Computed values

dissociation step *SiF2(CH3)2 → *SiF2CH3 + *CH3 on the (110) facet of W by optB88-vdW//rev-vdW-DF2 (remark: the same calculation in rev-vdW-DF2 missed its lab check; the saddle is mainly another motion than the bond's breaking) => barrier height from the adsorbed reactant to the transition state 0.79 eV, TS energy vs. gas-phase reactant 0.26 eV
a-Ga-Zn-O (cation ratio Ga:Zn = 2:1), O atom (bonded to 2 Ga; 1.45 Å from the defect) at interstitial H (charge +1; as a hydroxyl; nearest metals Ga at 2.2 Å, Ga at 2.3 Å, Ga at 2.6 Å, Ga at 2.8 Å and Ga at 3.4 Å) by r²SCAN (remark: such values missed their lab check; a learned potential made the glass) => ¹⁷O quadrupole coupling constant (C_Q) -5.11 MHz, asymmetry parameter of the nuclear quadrupole interaction 0.76
Sb-doped m-ZrO2 (P21/c), 12.5 cat% Sb, with 3.12% compensating O vacancies, zero external stress, random alloy modelled by one Zr28Sb4O62 SQS by r²SCAN+rVV10 => mean Z* of Sb 4.24 e, mean Z* of Zr 5.37 e, mean Z* of O -2.70 e
polar orthorhombic (Pca21) HfO2 with Mn on 9.38% of the cation sites and compensating vacancies on 4.69% of the O sites, stress-free, one quasi-random Hf29Mn3O61 cell by r²SCAN (remark: not checked against measurements; the polar phase is strongly distorted; uncertain, as one strain is very soft) => K_VRH 192 GPa, shear modulus G (VRH) 75 GPa
gaseous IrCp(C4H6), name: (butadiene)(cyclopentadienyl)iridium by ωB97X-D3(BJ) => center-to-ligand d_min(Ir–C) 2.111 angstrom, longest Ir–C distance from the central atom to a ligand 2.259 angstrom, C4H6-Ir-Cp angle 174 degrees
an isolated pair of neutral H and Cd atoms, lowest electronic state found, head-on collision, by centre-of-mass energy by scalar-relativistic PBE0 (remark: not checked against measurements) => closest-approach distance at 1000 eV 0.197 angstrom, closest-approach distance at 3000 eV 0.1056 angstrom
clean molybdenum (110) surface, reaction HfCl4 → HfCl3* + Cl* at a full inhibitor layer of aniline (bound by aniline → C6H6N* + ½ H2; 2.6 per nm²), surface cell area 1.54 nm² by r²SCAN+rVV10 (remark: not checked against measurements; the inhibitors move aside, over an unknown barrier) => final-state energy with products adsorbed, relative to reactants at infinite separation -0.49 eV
NiAl (Pm-3m), (111) biaxial tension, equal in-plane strains, zero out-of-plane normal stress by r²SCAN => in-plane Cauchy stress (σ1 + σ2)/2 under 0.8% biaxial strain 3.10 GPa, in-plane Cauchy stress (σ1 + σ2)/2 under 2% biaxial strain 7.41 GPa, in-plane Cauchy stress (σ1 + σ2)/2 under 4% biaxial strain 13.6 GPa, in-plane Cauchy stress (σ1 + σ2)/2 under 6% biaxial strain 18.6 GPa, in-plane Cauchy stress (σ1 + σ2)/2 under 8% biaxial strain 22.7 GPa
wurtzite GaN (P63mc), Ru on Ga's site by DD-RSH-CAM (remark: less sure for a partly filled d or f shell; a lower state may be missing; a charge may not be stable) => (+/0) charge transition level above the VBM 2.77 eV, (+/0) charge transition level below the CBM 0.87 eV, (0/-) charge transition level above the VBM 3.01 eV, (0/-) charge transition level below the CBM 0.63 eV
adsorbate-free Cu(111), reaction F* + H* → HF (ligand's removal by adsorbed hydrogen; following HF → F* + H*), 0.88 nm² supercell by transition-state theory on r²SCAN+rVV10 (remark: not checked against measurements) => log₁₀ of the first-order rate constant for barrier crossing at 100 °C, in s⁻¹ -2.9, log₁₀ of the first-order rate constant for barrier crossing at 200 °C, in s⁻¹ 0.7, log₁₀ of the first-order rate constant for barrier crossing at 300 °C, in s⁻¹ 3.1, log₁₀ of the first-order rate constant for barrier crossing at 400 °C, in s⁻¹ 4.8
perovskite modification of CaHfO3, pseudomorphic (001) layer, equibiaxial strain +1%, crystal symmetry P21/m by LDA (remark: not checked against measurements) => E(strained) − E(stress-free) 14.7 meV per formula unit, mean of the two in-plane principal stresses (tension taken as positive) 3.7 GPa
SiH2Cl2 adsorbed at the bare (10-10) facet of AlN, coverage 1.08 per nm², reacted: split into SiH2Cl (on Al and N) and Cl (on Al), 1 Si-Cl bond opened by ωB97M-V//r²SCAN+rVV10 (remark: not checked against measurements; other products may be lower) => reactive adsorption energy E_ads vs. gas-phase adsorbate (more negative = stronger binding) -4.05 eV
dissociative attachment process e + PdBr2 → Br⁻ + PdBr in the gas phase by B2GP-PLYP-D3(BJ)//ωB97X-D3(BJ) (remark: not checked against measurements) => thermochemical reaction threshold ΔE(0 K) -1.27 eV
gas-phase reaction Rh(acac)3 → Rh(acac)2 + acac, acac: acetylacetonato by PBE0-D3(BJ) (remark: not checked against measurements) => ΔH_diss(298 K) of the bond 276.4 kJ mol⁻¹, ΔS of reaction at T = 298 K and p = 1 bar 236 J/(mol K)
polar orthorhombic (Pca21) Hf0.5Zr0.5O2 with Mn on 6.25% of the cation sites and compensating vacancies on 3.12% of the O sites, unstressed, a single quasi-random Hf15Zr15Mn2O62 supercell, uniform P reversal in which polar and spacer layers trade places by r²SCAN+rVV10 (remark: this method missed its lab check; real films switch at far lower fields) => intrinsic switching field from the maximum slope of the energy path, forward 10.0 MV/cm, homogeneous-switching coercive field from the path's steepest slope, backward 6.5 MV/cm
wurtzite AlN with 16.7% Sc on the cation sublattice, (0001) monodomain film, in-plane biaxial strain -2%, a single quasi-random Al40Sc8N48 configuration by r²SCAN (remark: not checked against measurements) => effective thin-film piezoelectric coefficient d33,f (substrate-clamped, along the surface normal) 4.11 pm/V